DFT results

scalar-relativistic PBE0 gives a neutral Ti atom interacting with a neutral Pd atom in vacuum (lowest state found, referenced to the free atoms) (remark: not checked against measurements) an interaction energy (1.2 Å apart) of 41.59 eV, an interaction energy (1.3 Å apart) of 24.55 eV, an interaction energy (1.4 Å apart) of 13.85 eV, an interaction energy (1.5 Å apart) of 7.289 eV, an interaction energy (1.6 Å apart) of 3.312 eV and an interaction energy (1.8 Å apart) of -0.468 eV.
binary-encounter-Bethe (BEB) theory on Hartree-Fock orbitals with an ωB97M-V threshold predicts that gaseous BMe2(OiPr) (name: isopropoxydimethylborane) (remark: not checked against measurements) has a peak total electron-impact ionization cross section of 16.7 Å² and an electron energy at the peak of the ionization cross section of 78 eV.
HSE06//r2SCAN+rVV10 gives the reaction O(surface) + F2(g) → 2 F(surface) + 1/2 O2(g) on initially clean α-MoO3(010) surface with 7.0 O atoms per nm² each replaced by 2 F (periodic surface cell, 1.29 nm² in area) (remark: not checked against measurements; a rebuilt layer, which a real surface needn't reach; the slab may be too thin) a mean reaction energy (from zero up to this coverage) of -3.64 eV.
transition-state theory on HSE06-D3(BJ)//r2SCAN+rVV10 gives the reaction O-H* + HfCp2Me2 → O-Hf(C5H5)2Me* + CH4 (HfCp2Me2 = bis(cyclopentadienyl)dimethylhafnium) at a full inhibitor layer of butylphosphonic acid (bound by BuPO3H2 + OH* → PC4H10O3* + H2O; 3.4 per nm²), less one molecule per cell, on amorphous SiO2 with 4.1 OH/nm² (1.45 nm² supercell, gas pressure 10 Pa) (remark: not checked against measurements; a higher saddle may lie on the way; a spectator ligand has slipped on or left its metal; one patch of a glass that a learned potential made; the slab has a lower form; with estimated vibrations) a log10 of the net rate per site in s⁻¹, ignoring competing reactions (150 °C) of -4.7, a log10 of the net rate per site in s⁻¹, ignoring competing reactions (250 °C) of -4.4 and a log10 of the net rate per site in s⁻¹, ignoring competing reactions (350 °C) of -4.3.
LAK with a full core hole on r2SCAN geometries gives a random O atom in amorphous InGaZnO4 (defect-free) (remark: such values missed their lab check; a learned potential made the glass) a centroid of the O K-edge absorption (over 528 to 548 eV, with 1 eV broadening, calibrated to ZnO's measured peak, mean over the 11 sites where it's bonded to 1 In, 1 Ga and 1 Zn) of 538.50 eV and a centroid of the O K-edge absorption (over 528 to 548 eV, with 1 eV broadening, calibrated to ZnO's measured peak, mean over the 7 sites where it's bonded to 1 In, 1 Ga and 2 Zn) of 538.55 eV.
HSE06 gives amorphous indium gallium oxide (In:Ga = 2:1 in atomic ratio) with interstitial hydrogen (remark: a learned potential made the glass; not checked against measurements; in r2SCAN it would probably ionise first at some sites) a standard deviation over sites of the lowest single-hop barrier (charge -1, H moves among the metals) of 0.31 eV.
r2SCAN+rVV10//rev-vdW-DF2 predicts that β-MoCl3 (remark: not checked against measurements; open d shells are described poorly without a U) has a harmonic free energy of formation at 200 °C (from solid Mo and Cl2 gas at 1 bar) of -0.941 eV/atom, a harmonic free energy of formation at 300 °C (from solid Mo and Cl2 gas at 1 bar) of -0.880 eV/atom and a harmonic free energy of formation at 400 °C (from solid Mo and Cl2 gas at 1 bar) of -0.820 eV/atom.
HISS gives a V_O defect in the vicinity of the interface between Al2O3 and the As-terminated (001) surface of In0.5Ga0.5As (5.2 Å into the amorphous Al2O3 from interface 1, the upper As-terminated (001) face of In0.5Ga0.5As against Al2O3, total charge +1, reaction: H in the O vacancy → the vacancy + H on a nearby anion) (remark: one path at one site in one model; not checked against measurements) a forward barrier of 3.48 eV.
r2SCAN+rVV10//rev-vdW-DF2 gives surface-bound CH2CNH on silicon-terminated CoSi2(111) (remark: the same calculation in rev-vdW-DF2 missed its lab check on binding energies) a harmonic free energy of adsorption at 10 Pa (200 °C) of -1.13 eV, a harmonic free energy of adsorption at 10 Pa (300 °C) of -0.84 eV and a harmonic free energy of adsorption at 10 Pa (400 °C) of -0.56 eV.
r2SCAN predicts that a Ga atom (bonded to 4 O; 3.76 Å from the defect) at interstitial H (charge +1; as a hydroxyl; nearest metals Ga at 2.4 Å, Zn at 2.4 Å, Ga at 2.6 Å, Ga at 3.1 Å and Ga at 3.2 Å) in a-GaZnO (Ga:Zn = 5:1) (remark: not checked against measurements; a learned potential made the glass; without the cell's charged background, about 0.2 eV higher per unit of positive charge; with the core hole its sign may differ) has an initial-state Ga 1s binding-energy shift (relative to its element's mean in the defect-free film) of 0.42 eV and an initial-state Ga 1s binding-energy shift (relative to the same atom without the defect) of 0.13 eV.
scalar-relativistic CCSD(T) predicts that an isolated pair of neutral Ag and Ir atoms (lowest electronic state found, relative to the separate atoms) (remark: not checked against measurements; lacks spin-orbit coupling, which matters here) has an interaction energy (1.8 Å apart) of 6.769 eV, an interaction energy (2 Å apart) of 1.383 eV, an interaction energy (2.2 Å apart) of -0.852 eV and an interaction energy (2.4 Å apart) of -1.619 eV.
PBEsol on HSE06 geometries predicts that the mean line of the regular O atoms inside the amorphous HfO2 in a stack of La2O3 on HfO2 (both amorphous) (remark: one small model of the interface) has a standard deviation over atoms of the initial-state O 1s shift of 0.23 eV.
r2SCAN predicts that interstitial H next to interstitial H in zinc-blende GaP (space group F-43m) (in its lowest form at each charge) (remark: not checked against measurements) has a lowest principal value of the elastic dipole (positive if it expands the crystal) (charge 0) of 2.8 eV, a middle principal value of the elastic dipole (positive if it expands the crystal) (charge 0) of 3.6 eV and a highest principal value of the elastic dipole (positive if it expands the crystal) (charge 0) of 3.6 eV.
scalar-relativistic r2SCAN predicts that a neutral Li atom interacting with a neutral V atom in vacuum (lowest state identified, spin-unrestricted SCF) has an expectation value of S² (0.7 Å apart) of 0.00, an expectation value of S² (0.8 Å apart) of 0.00, an expectation value of S² (0.9 Å apart) of 0.00, an expectation value of S² (1 Å apart) of 0.00, an expectation value of S² (1.1 Å apart) of 2.05 and an expectation value of S² (1.2 Å apart) of 6.09.
r2SCAN+rVV10 gives the reaction Ge-S + HF → Ge-F + H-S of one molecule with one Ge-S bond in a-GeS2 (scission of a representative 2.26 Å bond, with 4 S around the attacked germanium and 2 Ge subtending 82° at the leaving sulfur) (remark: barely checked against measurements; a learned potential made the glass; probably about 0.2 eV too low, to judge by coupled cluster on molecules) a transition-state energy (relative to the free gas and the empty glass) of 0.98 eV and an activation barrier (from the molecule's lowest state beside the bond) of 0.99 eV.
PBE0-D3(BJ)//ωB97X-D3(BJ) predicts that the gas-phase electron-impact dissociative ionization SiH2F2 + e⁻ → F⁺ + SiH2F + 2e⁻ (remark: not checked against measurements) has a thermochemical threshold energy at 0 K of 23.97 eV.
RPBE on rescaled rev-vdW-DF2 geometries predicts that Ru in place of one Pd atom 4.5 Å below the Pd(111) surface (remark: the same calculation in rev-vdW-DF2 missed its lab check on pure metals) has a substitution energy (Ru taken from solid Ru, Pd returned to solid Pd) of 0.55 eV.
transition-state theory on CCSD(T)//PBE0-D3(BJ) predicts that the gas-phase reaction ZnH(NEtMe) → Zn + HNEtMe (remark: not checked against measurements) has a log10 of the high-pressure rate constant in s⁻¹ (200 °C) of -12.7, a log10 of the high-pressure rate constant in s⁻¹ (300 °C) of -8.1 and a log10 of the high-pressure rate constant in s⁻¹ (400 °C) of -4.9.
rev-vdW-DF2 gives trisilylamine adsorbed on bare Mo(110) (coverage 0.89 per nm², intact) (remark: partly dissociated, with a bond stretched by over 18%; at best metastable, as a reacted form is lower in r2SCAN+rVV10) a shortest bond from adsorbate Si to surface Mo of 2.53 Å.
ωB97M-V/SMD//B3LYP-D4 predicts that the first intermediate in the aqueous cleavage of the Si-Si bond of Si(OH)F-Si on an edge of a ten-atom cage cut from silicon and capped with H, as on a (100) face (a cluster model of silicon) by HF (3 further explicit waters, etchant at 1 mol/L, associative path; at this point: adduct) has a Si-Si Wiberg bond order (bond to the leaving group) of 0.89, an intrinsic atomic orbital charge on the central Si of 1.23 e and an intrinsic atomic orbital charge on the leaving Si of -0.02 e.
ωB97M-V//ωB97X-D3(BJ) gives the formation of the AsF⁺/Br⁻ ion pair in electron collisions with free AsFBr molecules (remark: not checked against measurements) a thermochemical threshold energy at 0 K of 8.67 eV.
PBEsol gives pseudomorphic Mo on Re(0001) (remark: the same calculation in r2SCAN+rVV10 missed its lab check on wetting) an energy per atom to add monolayer 1 from the unstrained bulk metal (negative if it wets) of 0.26 eV, an energy per atom to add monolayer 2 from the unstrained bulk metal of 0.34 eV, an energy per atom to add monolayer 3 from the unstrained bulk metal of 0.37 eV, a change in surface energy from the first monolayer, against the bulk metal of 0.63 J/m², a binding energy per atom of the first monolayer against free atoms (positive if bound) of 6.86 eV and an energy per atom to bury the first monolayer under the substrate's top layer of 0.29 eV.
r2SCAN+rVV10 on r2SCAN geometries gives an extra Rb atom in fluorosilicate glass (SiOF) with 7% F (charge +1, Fermi level at mid-gap, mean over cells' lowest sites) (remark: not checked against measurements; the glass is a bond-switching model) a solution energy (against bulk Rb) of -2.88 eV and a solution energy (against a free Rb atom) of -3.71 eV.
r2SCAN gives an In atom (neighbours O at 2.01, 2.06, 2.23 and 2.25 Å; nearest metal Zn at 3.15 Å; 2.1 Å from the defect) at an O vacancy (charge +1; the missing O was bonded to 3 In and 1 Zn; nearest metals In at 1.9 Å, In at 2.1 Å, In at 2.7 Å, Zn at 2.7 Å and In at 3.6 Å) in amorphous indium gallium zinc oxide with an atomic ratio of In:Ga:Zn = 5:1:3 (remark: a learned potential made the glass; it may ionize in a larger cell; this form is never the stable one in HSE06) a net s spin on the atom (in its PAW sphere) of 0.017 electrons, a net p spin on the atom (in its PAW sphere) of 0.025 electrons and a net d spin on the atom (in its PAW sphere) of 0.012 electrons.
ωB97M-V//r2SCAN+rVV10 predicts that H2S adsorbed on a clean 4H-SiC (11-20) slab (coverage 0.93 per nm², reacted: split into SH (on Si) and H (on C), 1 S-H bond opened) (remark: the same calculation in r2SCAN+rVV10 missed its lab check; other products may be lower) has a reactive adsorption energy from the gas (negative if exothermic) of -3.09 eV.
PBEsol on r2SCAN geometries predicts that an extra Na atom in amorphous W2C (relaxed from the largest voids, mean over sites) (remark: the same calculation in r2SCAN missed its lab check; a learned potential made the glass; the glass settled further at some sites; single hops understate the barrier to diffusion) has a barrier of the easiest single hop of 2.28 eV and a solution energy at the easiest hop's saddle (against bulk Na) of 4.84 eV.
BEEF-vdW on rev-vdW-DF2 geometries predicts that an ordered monolayer of the sulfonic acid C12H26O3S (R-SO3H → RSO3* + ½ H2, R = dodecyl) on clean tungsten (110) surface (coverage 3.54 molecules nm⁻², 1 per surface cell) (remark: this kind of calculation missed its lab check; such changes were mostly too negative) has a change in work function on coating of -2.98 eV.
ωB97M-V/SMD//B3LYP-D4 gives the third transition state in the aqueous cleavage of the Si-Si bond of SiHF-Si on an edge of a ten-atom cage cut from silicon and capped with H, as on a (100) face (a cluster model of silicon) by OH⁻ (3 further explicit waters, etchant at 1 mol/L, associative path; at this point: H transfer) an intrinsic atomic orbital charge on the central Si of 1.29 e and an intrinsic atomic orbital charge on the leaving Si of -0.21 e.
transition-state theory on r2SCAN+rVV10 (no better than guessing on published processes) predicts that the initial uptake of tricarbonyl(trimethylenemethane)ruthenium after the inhibitor butanal (100 Pa; a full layer wherever it stays) on bare TiN(100) versus amorphous SiO2 with 4.1 OH per nm² (p_precursor = 10 Pa) (remark: this method missed its lab check on sticking probabilities; first steps on ideal surfaces, not a film's selectivity; one patch of a glass that a learned potential made; the reference surface relaxed to a lower form; the slab has a lower form; this approach missed its lab check on selectivity; uptake on TiN(100) is rough) has a log10 of the uptake rate on TiN(100) over that on SiO2 (150 °C) of -23.8.
B2GP-PLYP-D3(BJ)//ωB97X-D3(BJ) gives the gas-phase ion-pair formation e⁻ + InMe2(NHMe) → InMe2⁻ + NHMe⁺ (rearranged) + e⁻ (remark: not checked against measurements) a thermochemical threshold energy at 0 K of 7.66 eV.
detailed balance with unit sticking on r2SCAN+rVV10//rev-vdW-DF2 predicts that AlCl2I adsorbed on Al/Ir-terminated IrAl(110) (remark: the same calculation in rev-vdW-DF2 missed its lab check on binding energies) has a log10 of the desorption rate constant in s⁻¹ (200 °C) of -14.4, a log10 of the desorption rate constant in s⁻¹ (300 °C) of -9.0 and a log10 of the desorption rate constant in s⁻¹ (400 °C) of -5.2.
rev-vdW-DF2 gives a 5-atom Bi cluster on graphene (lowest form found, unreacted with the surface) (remark: the same calculation in r2SCAN+rVV10 missed its lab check) a binding energy per atom against isolated adatoms (positive if bound) of 2.03 eV, an energy to detach one atom as an isolated adatom of 1.46 eV, a binding energy per atom against free atoms (positive if bound) of 2.22 eV and an energy to split into adsorbed clusters of 3 and 2 atoms of 2.12 eV.